1. KBaInBr4 in I212121: r2SCAN+rVV10 orientation-averaged dn/dp 31.47 10⁻³ per GPa, maximum stress-optic coefficient 18 per TPa, maximum acousto-optic figure of merit M_2 for longitudinal waves 36.64 10⁻¹⁵ s³/kg, maximum Brillouin figure of merit n⁷p²/(ρv) 530.1 10⁻⁹ m² s/kg
2. γ′-vanadium pentoxide: r2SCAN+rVV10 orientation-averaged dn/dp 42.91 10⁻³ per GPa, maximum stress-optic coefficient 28.1 per TPa, maximum acousto-optic figure of merit M_2 for longitudinal waves 81 10⁻¹⁵ s³/kg, maximum Brillouin figure of merit n⁷p²/(ρv) 2452.7 10⁻⁹ m² s/kg
3. cesium dihydrogen phosphate in Fdd2: r2SCAN+rVV10 orientation-averaged dn/dp 15.27 10⁻³ per GPa, maximum acousto-optic figure of merit M_2 for longitudinal waves 12.01 10⁻¹⁵ s³/kg, maximum Brillouin figure of merit n⁷p²/(ρv) 194.1 10⁻⁹ m² s/kg
4. NaAlTe2 in Fdd2: r2SCAN+rVV10 orientation-averaged dn/dp 69.66 10⁻³ per GPa, maximum stress-optic coefficient 66.4 per TPa, maximum acousto-optic figure of merit M_2 for longitudinal waves 99.07 10⁻¹⁵ s³/kg, maximum Brillouin figure of merit n⁷p²/(ρv) 1309.3 10⁻⁹ m² s/kg
5. ZnHCl in P2_12_12_1: r2SCAN+rVV10 orientation-averaged dn/dp 40.13 10⁻³ per GPa, maximum stress-optic coefficient 33.5 per TPa, maximum acousto-optic figure of merit M_2 for longitudinal waves 39.79 10⁻¹⁵ s³/kg, maximum Brillouin figure of merit n⁷p²/(ρv) 577.3 10⁻⁹ m² s/kg
6. PrGaO3 in Pnma: DFT-r2SCAN orientation-averaged dn/dp -0.74 10⁻³ per GPa, maximum stress-optic coefficient 3.52 per TPa, maximum acousto-optic figure of merit M_2 for longitudinal waves 0.76 10⁻¹⁵ s³/kg, maximum Brillouin figure of merit n⁷p²/(ρv) 9.1 10⁻⁹ m² s/kg
7. RbBrClF in P2_1/m: r2SCAN+rVV10 orientation-averaged dn/dp 39.74 10⁻³ per GPa, maximum stress-optic coefficient 43.79 per TPa, maximum acousto-optic figure of merit M_2 for longitudinal waves 53.4 10⁻¹⁵ s³/kg, maximum Brillouin figure of merit n⁷p²/(ρv) 1081.3 10⁻⁹ m² s/kg
8. NaGaTe2 in Pna2_1: r2SCAN+rVV10 orientation-averaged dn/dp 82.71 10⁻³ per GPa, maximum stress-optic coefficient 69.4 per TPa, maximum acousto-optic figure of merit M_2 for longitudinal waves 154.92 10⁻¹⁵ s³/kg, maximum Brillouin figure of merit n⁷p²/(ρv) 1926.7 10⁻⁹ m² s/kg
9. Cs2GeCl4 in Fmm2: r2SCAN+rVV10 orientation-averaged dn/dp 97.60 10⁻³ per GPa, maximum stress-optic coefficient 98.9 per TPa, maximum acousto-optic figure of merit M_2 for longitudinal waves 492.8 10⁻¹⁵ s³/kg, maximum Brillouin figure of merit n⁷p²/(ρv) 6414.1 10⁻⁹ m² s/kg
10. rubidium metatitanate in Cmce: r2SCAN+rVV10 orientation-averaged dn/dp 11.66 10⁻³ per GPa, maximum stress-optic coefficient 5.7 per TPa, maximum acousto-optic figure of merit M_2 for longitudinal waves 5.57 10⁻¹⁵ s³/kg, maximum Brillouin figure of merit n⁷p²/(ρv) 138.1 10⁻⁹ m² s/kg
11. KSbS2 in P21/c: r2SCAN+rVV10 orientation-averaged dn/dp 95.78 10⁻³ per GPa, maximum acousto-optic figure of merit M_2 for longitudinal waves 368.4 10⁻¹⁵ s³/kg, maximum Brillouin figure of merit n⁷p²/(ρv) 4600.3 10⁻⁹ m² s/kg
12. Tl3(BH4)Cl2 in P3m1: r2SCAN+rVV10 orientation-averaged dn/dp 50.64 10⁻³ per GPa, maximum acousto-optic figure of merit M_2 for longitudinal waves 183.4 10⁻¹⁵ s³/kg, maximum Brillouin figure of merit n⁷p²/(ρv) 1508.6 10⁻⁹ m² s/kg